Calculated properties

| crystal | symmetry | case | theory | remark | E(q = -1, Req of q = -2) − E(q = -1, Req of q = -1) [eV] | Huang–Rhys factor S for relaxation in charge state -1 from the geometry of charge state -2 | effective phonon frequency ħΩ for charge state -1 in the -1/-2 configuration coordinate diagram [meV] | E(q = -2, Req of q = -1) − E(q = -2, Req of q = -2) [eV] | Huang–Rhys factor S for relaxation in charge state -2 from the geometry of charge state -1 | effective phonon frequency ħΩ for charge state -2 in the -1/-2 configuration coordinate diagram [meV] |
|---|---|---|---|---|---|---|---|---|---|---|
| monoclinic HfO2 | P21/c, no. 14 | F–H complex (F_i–H_i), N↑ − N↓ equivalent to 1 μB at q = -1 and 0 μB at q = -2, higher-lying local minimum at q = -2 | DD-r²SCAN | one charge is never the lowest (negative U); the pair isn't bound at some charges; such values missed their lab check | 0.81 | 22 | 28 | 0.61 | 15 | 27 |